Ni$_{3}$Fe (No. 123), Mn incorporated on the Ni sublattice (MnNi) (next to 12 Ni), sublattice concentration 1/24 by r2SCAN → unit cell dimension a 2.491 angstrom, c lattice constant 7.048 angstrom, mean distance between the dopant and its 12 nearest neighbours 2.511 angstrom, relative change in volume per atom 0.877 %
Ba$_{3}$CrN$_{3}$ (No. 176) by PBEsol → electronic density of states near the Fermi level (within about 0.4 eV) 0.260 states/eV per atom
AuAg4 (R-3m), (10-11) surface, 9.9 Å film by HSE12s → electronic density of states near the Fermi level (within about 0.2 eV) 0.253 states/eV per atom
ScMnGe (No. 189), (10$\bar{1}$0) surface plane, t$_{film}$ = 5.6 Å by r2SCAN (remark: doubtful) → surface energy γ 1.71 J/m²